* Heusler Co2HfAl (110): r2SCAN meta-GGA γ_surf 2.37 J m-2
* monoclinic Cu2MgSnS4 (001) in Pm, no. 6: r²SCAN+rVV10 γ_surf 0.69 J m-2
* Ca2SiO4 in Fd-3m, (110) surface: r2SCAN meta-GGA γ_surf 0.39 J m-2
* V12Cu3Ga5N4 in R3, (0001) surface: r2SCAN meta-GGA γ_surf 2.55 J m-2